First-principles data

Crystal	Symmetry	Theory	Largest shear thickness coupling k2 [%]	Largest clamped film e31f [C/m²]	Largest harvesting figure [GPa]
Ag2CdSnS4	Pmn21	r2SCAN+rVV10 and r2SCAN	7.7	0.53	3.2
BeS2Zn	No. 26	r2SCAN	0.1	0.06	0.05
Co4SnSe8	F-43m	r2SCAN	0.0	0.05	0.02
half-Heusler GeIrNb	-	r2SCAN	0.1	0.14	0.08
Ga2MgSeTe3	No. 1	r2SCAN+rVV10 and r2SCAN	0.6	0.13	0.18
MgGaAlSe4	I-4	r2SCAN+rVV10 and r2SCAN	1.5	0.21	0.59
AlFeLa3S7	No. 173	r2SCAN and HSE06	19.5	1.42	8.9
cristobalite-like GeSe2	No. 122	r2SCAN+rVV10 and r2SCAN	0.4	0.13	0.2
HInO2	No. 31	r2SCAN	2.3	0.55	3.8
BaCu2SiSeS3	P1	r2SCAN	12.3	0.64	4.4
GaLa5Se8	No. 82	r2SCAN+rVV10 and r2SCAN	8.0	1.04	3.9
beta-AgI	No. 186	r2SCAN+rVV10 and r2SCAN	10.7	0.33	1.9
NO3Br	P212121	r2SCAN+rVV10 and r2SCAN	1.0	0.23	0.18
AlCu2InSe4	No. 121	r2SCAN	0.5	0.13	0.17
wurtzite LaN	-	r2SCAN	31.8	2.13	19.7
Gd4O12Zr3	No. 1	r2SCAN and HSE06	2.6	0.80	3.1